According to r2SCAN molecular dynamics, one impact of a neutral 25 eV Ne atom on free sheet of graphene (incident along the normal, aimed at a point 0.1 Å from the highest C atom, on a line that passes 0.10 Å from C at the top and 1.36 Å from C at the top, slab at 0 K) (remark: one trajectory, not a mean) has a final kinetic energy Ek of the atoms left behind after a 131 fs simulation of 11.87 eV, a final ΔE_pot (t = 131 fs) of 10.41 eV and an energy extracted by the damping forces emulating the rest of the solid over the whole 131 fs run of 0.88 eV.
According to DFT-r2SCAN, copper dialuminide (I4/mcm) (C16 structure, in shear on (110) along [1-11], other stresses relaxed) (remark: not checked against measurements) has an engineering shear strain at peak shear stress of 18.4 %.